Computed values

1. Hf2 N2 O1 in P1: r²SCAN electron effective mass in a direction tilted 24 degrees from the a axis 0.62 m_0, effective mass of electrons at an angle of 9° to [111̄] 0.66 m_0, effective electron mass at 27° to the b* axis 0.69 m_0
2. Mo2 Nb1 W1 in P4/mmm: r²SCAN ε″ (interband, 0.5 eV) 20, ε″ (interband, 0.75 eV) 20, ε″ (interband, 1 eV) 30, ε″ (interband, 1.25 eV) 35, ε″ (interband, 1.5 eV) 34, ε″ (interband, 2 eV) 22
3. Al1 Na1 P1 in C2/m: r2SCAN shifted to the HSE06 gap calculated absorption onset energy minus bandgap 1.18 eV, direct absorption onset at α = 10 μm⁻¹ 2.62 eV, direct absorption coefficient at 589 nm 0.83 per μm, theoretical maximum power conversion efficiency of a 0.5 μm thick solar cell from direct absorption 7.3 %
4. Na1 O6 Re1 Sr2 in P2₁/c: r²SCAN VB1–VB2 splitting 0.00 eV
5. Fe2 Ga1 Pd6 in Fmmm: r²SCAN shortest Fe–Pd distance 2.57 Å, shortest Pd–Ga distance 2.58 Å
6. C₁₂H₁₁N₃OS in P1̄: r2SCAN+rVV10 stiffness matrix element C11 19.2 GPa, stiffness matrix element C12 4.7 GPa, stiffness matrix element C13 10.3 GPa, stiffness matrix element C22 44.6 GPa, stiffness matrix element C23 6.7 GPa, stiffness matrix element C33 30.8 GPa
7. Cs3 H6 K1 Rb2 in C2/m: r2SCAN+rVV10 average Bader charge of Cs 0.75 e, average Bader charge of Rb 0.77 e, average Bader charge of K 0.80 e, average Bader charge of H -0.77 e
8. Al3 Cu1 Ir2 Zr3 in P6̄2m: r²SCAN density of states at the Fermi level with spin-orbit coupling 0.31 per eV per atom, atomization energy per atom with SOC 5.73 eV per atom
9. F6 Hg3 O2 V1 in C2/m: r2SCAN+U+rVV10 Curie-Weiss temperature θ_CW 0.95 K
10. Ag1 O10 P2 V2 in P2₁/c: r2SCAN+U Pugh's ratio B/G 2.20, longitudinal wave velocity 5.78 km s⁻¹, transverse wave speed c_T 3.08 km s⁻¹, mean acoustic wave velocity 3.44 km s⁻¹, Debye temperature θ_D 447 K, κ_min 1.3 W/m-K
11. Hf1 Mo1 Si1 in Pnma: r²SCAN CIELAB lightness L* 78, a* coordinate in CIELAB color space -3, b* 2, C*_ab 3
12. C₁₂H₁₀Br₂Se₂ in P2₁: r2SCAN+rVV10 average Bader charge of C -0.07 e, average Bader charge of H 0.07 e, average Bader charge of Se 0.36 e, average Bader charge of Br -0.32 e